First-principles data

- TiSn3S6Se2 (P3m1), Sb substituting for Sn (site 3 of 3), 1 in 12: rVV10 (remark: doubtful: the moment doesn't fit the electron count, so bands are partly filled on this k-mesh) M_tot per cell 0.721 μB, largest atomic spin magnetic moment 0.082 μB
- SnPtO4, neutral Sn vacancy defect (Vac(Sn)) in a sheet, 36-atom cell: PBEsol (remark: doubtful: two programs disagree under PBEsol) M_tot per cell 2.066 μB, largest atomic spin magnetic moment 0.207 μB
- In2MnZnF6 (Fm-3m), Cd atom occupying a Zn lattice site (Cd(Zn)), 1 in 4: HISS M_tot per cell 20 μB, largest atomic spin magnetic moment 4.482 μB
- InGaAlSb3 (P3m1), Si atom occupying an Al lattice site (Si(Al)) (site 2 of 2), 25% Si: r²SCAN0 (remark: doubtful: the moment doesn't fit the electron count, so bands are partly filled on this k-mesh) M_tot per cell 0.777 μB, largest atomic spin magnetic moment 0.160 μB